At the PBE+D3(BJ) level, Ga substituting for Zn in Hg3Zn3Se3Te2S (P31m) (1 in 9) (remark: doubtful: it includes the strain energy of another functional's geometry) shows an energy of substitution of 0.68 eV.

At the r2SCAN level, the point defect Mo_Ru in Ru₂CoNiAl₄ (#166) (1 out of 8) (remark: doubtful: it includes the strain energy of another functional's geometry) shows an energy of substitution of 2.57 eV.

According to PBE+D3(BJ), the point defect S_Se (site 1 of 3) in nevskite (bismuth monoselenide) (1 out of 18) has an energy of substitution of -0.08 eV.

According to LDA, the point defect Si_Sb in trigonal antimony(III) iodide (doped at 1 in 8, biaxially strained by -0.5% in the (0001) plane) (remark: doubtful: it includes the strain energy of another functional's geometry) has an energy of substitution of 0.97 eV.

According to PET-OMat-S (machine-learned potential), the point defect Zn_Al (next to 6 Al, 1 Cu and 4 Pt) in PtCuAl₃ (#164) (1 out of 18) has an energy of substitution of 0.47 eV.

According to PET-OMat-S (machine-learned potential), the point defect C_N (site 1 of 2) in β-trigermanium tetranitride (1 out of 16) has an energy of substitution of 2.48 eV.

At the PET-OMat-S (machine-learned potential) level, the point defect As_S in CuAl₂O₂S₂ (#74) (1 out of 8) shows an energy of substitution of 1.78 eV.

At the MACE-MPA-0 (machine-learned potential) level, Al substituting for Sn in Ag6SnSb (Pmm2) (1 in 4) shows an energy of substitution of 0.04 eV.